ordered Ga0.25Al0.75N (space group No. 115)
functional: OFR2
volume per atom: 10.7 Å³ per atom